{"compound": "RhFe2", "space_group": "I4/mmm, no. 139", "method": "DFT-r2SCAN", "wavelength at the reflectance minimum [nm]": 410, "reflectance at the dip [%]": 55}
{"compound": "Ag3Au2Ga", "space_group": "Pmm2", "method": "DFT-r2SCAN", "average QTAIM atomic volume of Ag [Å³]": 16.4, "average QTAIM atomic volume of Au [Å³]": 19.9, "average QTAIM atomic volume of Ga [Å³]": 14.6}
{"compound": "Co2Ba2FrF9", "space_group": "R3m, no. 160", "method": "r2SCAN+U", "valence-band hole effective mass within the ab plane [mₑ]": 31}
{"compound": "ordered W0.5Mo0.5Ni2", "space_group": "Pmmm, no. 47", "method": "DFT-r2SCAN", "average QTAIM atomic volume of W [Å³]": 13.8, "average QTAIM atomic volume of Mo [Å³]": 13.3, "average QTAIM atomic volume of Ni [Å³]": 11.3}
{"compound": "Mn3Tl2Cl8", "space_group": "C2/m, no. 12", "method": "r2SCAN+U+rVV10", "⟨q_Bader⟩(Tl) [e]": 0.77, "⟨q_Bader⟩(Mn) [e]": 1.46, "⟨q_Bader⟩(Cl) [e]": -0.74}
{"compound": "Ba3Sb2Se7", "space_group": "C2/c, no. 15", "method": "r2SCAN+SOC", "valence-band spin splitting Δ_v [meV]": 0.00, "α (VB spin splitting) [eV Å]": 0.00, "energy separation of the spin-split conduction bands [meV]": 0.00, "spin-splitting coefficient α for conduction electrons [eV Å]": 0.00}
{"compound": "KEuSe2O6", "space_group": "C2/c, no. 15", "method": "DFT-r2SCAN", "net magnetization [T]": 0.43}
{"compound": "HgBa", "space_group": "Pm-3m, no. 221", "method": "DFT-r2SCAN", "density of states at the Fermi level [per eV per atom]": 0.69}
{"compound": "RhFeMgO4", "space_group": "P4_122, no. 91", "method": "r2SCAN+U", "average QTAIM atomic volume of Mg [Å³]": 5.4, "average QTAIM atomic volume of Fe [Å³]": 7.5, "average QTAIM atomic volume of Rh [Å³]": 11.8, "average QTAIM atomic volume of O [Å³]": 13.0}
{"compound": "InRbTe2", "space_group": "I4/mcm, no. 140", "method": "r2SCAN+rVV10", "⟨q_Bader⟩(Rb) [e]": 0.78, "⟨q_Bader⟩(In) [e]": 0.83, "⟨q_Bader⟩(Te) [e]": -0.81}
{"compound": "W4O24P5", "space_group": "Cc, no. 9", "method": "r2SCAN+U", "band gap pressure coefficient [meV/GPa]": -10.7, "calculated band gap volume deformation potential [eV]": 0.56, "calculated change in the smallest direct energy gap per unit volumetric strain [eV]": 0.56, "bulk modulus B [GPa]": 52.5}
{"compound": "Ga4As3N", "space_group": "P-43m, no. 215", "method": "DFT-r2SCAN", "plasma energy [eV]": 0.91, "rms Fermi velocity ⟨v_F²⟩^(1/2) [×10⁵ m/s]": 3.43, "electrical resistivity times electron MFP [×10⁻¹⁶ Ω m²]": 238}
{"compound": "SnZr4C2Sb", "space_group": "P-6m2, no. 187", "method": "DFT-r2SCAN", "remark": "metallic, and in good metals electrons carry most of the heat", "electronic thermal conductivity LσT at 300 K (Wiedemann–Franz) [W/m·K]": 25, "K/G": 2.09, "longitudinal wave velocity [km/s]": 5.61, "transverse speed of sound [km/s]": 3.03, "mean sound speed [km/s]": 3.39, "Debye temperature θ_D [K]": 384, "minimum lattice contribution to the thermal conductivity [W/m·K]": 0.94}
{"compound": "Sr2Pd4GeBi3", "space_group": "P-4m2, no. 115", "method": "DFT-r2SCAN", "⟨q_Bader⟩(Sr) [e]": 1.44, "⟨q_Bader⟩(Pd) [e]": -0.66, "⟨q_Bader⟩(Ge) [e]": -0.12, "⟨q_Bader⟩(Bi) [e]": -0.04}
{"compound": "dicesium uranyl tetrabromide (Cs2UO2Br4)", "space_group": "P2_1/c, no. 14", "method": "r2SCAN+rVV10", "5p orbital population per Cs atom (occupied states)": 6.0, "occupied Cs 5p band centre relative to the VBM [eV]": -6.26, "6d orbital population per U atom (occupied states)": 1.9, "occupied U 6d band centre relative to the VBM [eV]": -2.81, "5f orbital population per U atom (occupied states)": 2.8, "occupied U 5f band centre relative to the VBM [eV]": -1.88}
{"compound": "PtNi3Y4", "space_group": "Pmm2, no. 25", "method": "DFT-r2SCAN", "average QTAIM atomic volume of Y [Å³]": 16.5, "average QTAIM atomic volume of Ni [Å³]": 23.3, "average QTAIM atomic volume of Pt [Å³]": 29.5}